First-principles data

Calculations on a Ga atom (with a share of the trapped electrons; neighbours O at 1.83, 1.88 and 1.93 Å; nearest metal Ga at 2.42 Å; 2.96 Å from the defect) at interstitial H (charge -1; as a hydroxyl; nearest metals Ga at 2.4 Å, Zn at 2.6 Å, In at 2.6 Å, Ga at 3.0 Å and Ga at 3.1 Å) in low-density amorphous structure of InGaZnO₄ at 4.75 grams per cubic centimetre with r²SCAN (remark: a learned potential made the glass; metals trap two of the electrons, and in HSE06 such forms are almost never as stable as charge +1; includes a lasting rearrangement of the glass) yield a defect-induced increase in the s-electron population of the atom's sphere of 0.08.